According to DFT-LDA, Pb$_2$Si$_3$C$_3$Sn$_2$ (R3m, No. 160) has a heat of formation of 0.46 eV atom⁻¹.
According to GGA-PBE, eta-AuSn4 (Ccce) has a longest center-to-vertex distance in the Sn coordination polyhedron of 3.092 Å.